Simulation summary

| Formula | Functional | Remark | Adsorption energy from the isolated gas-phase atom, surface-incorporated or rearranged configuration [eV] |
|---|---|---|---|
| a single Hf adatom on Ru(0001), with a full layer of H in fcc hollows | r²SCAN+rVV10 | this method missed its lab check on metal adatoms; one such structure, met by chance | -6.414 |
| Mo monomer on Al(111) with a quarter of the first-layer atoms replaced by Zr | r²SCAN+rVV10 | this method missed its lab check on metal adatoms; probably depends on the cell's size; functionals disagree on its spin; the added element's arrangement is assumed; one such structure, met by chance | -3.336 |
| Rh_1 on Zr(0001) | PBEsol | the same calculation in r2SCAN+rVV10 missed its lab check on metal adatoms; one such structure, met by chance | -7.761 |
| Os_1 on Pd(100) | PBEsol | the same calculation in r2SCAN+rVV10 missed its lab check on metal adatoms; one such structure, met by chance | -7.842 |
| Y_1 on Au(100) | r²SCAN+rVV10 | this method missed its lab check on metal adatoms; one such structure, met by chance | -6.803 |